Simulation summary

Task: estimate the PBE0-D3(BJ)/SMD//B3LYP-D4 result for wet-chemical oxidation by aqueous HO2⁻ of the Ge-H bond in GeH(GeH3)2-H (cluster model for germanium) (1 further explicit water, etchant at 1 mol/L, one-step oxidation) (remark: this method missed its lab check; the change with temperature is unreliable; with so few waters the separated reactants lie too high, so the etchant seems too reactive; ωB97M-V's barriers for Ge and SiGe are far above those from measured etch rates).
Answer: base-10 logarithm of the per-bond Eyring rate in s⁻¹ at 80 °C and an etchant concentration of 1 mol L⁻¹ -4.2